formula & symmetry & case & method & remark & zero phonon line (hole capture at charge -2) [eV] & relaxation energy (hole capture at charge -2) [eV] & mean phonon energy (hole capture at charge -2) [meV] & classical barrier to nonradiative capture (hole capture at charge -2) [eV] & emission peak if radiative (hole capture at charge -2) [eV] & emission width at 300 K (hole capture at charge -2) [eV] \\
\hline
lead titanium oxide PbTi$_{3}$O$_{7}$ & #11 & point defect Pb$_\text{Ti}$, atomic position 2e: 0.55, 0.25, 0.9 & r2SCAN with HSE06 band edges & further charges may be stable & 2.02 & 0.88 & 57 & 0.36 & 1.13 & 0.59 \\